Ir(111)-(2×2) with 0.25 ML of O in fcc sites, surface Ir atom (bonded to O and 9 Ir, and to C of the adsorbate; 1.1 Å below the adsorbate-free surface's top heavy atom) beside intact adsorbed Co(CO)3(NO), coverage 0.98 per nm² by RPBE ΔSCF on r²SCAN+rVV10 geometries (remark: its lab check passed, but had no case like this; partly dissociated, with a bond stretched by over 18%; at best metastable, as a reacted form is lower) => core-level Ir 4f7/2 binding energy (from the Fermi level, calibrated to one measured line) 60.82 eV, core-level Ir 4f7/2 binding-energy shift (relative to the substrate's own line) 0.02 eV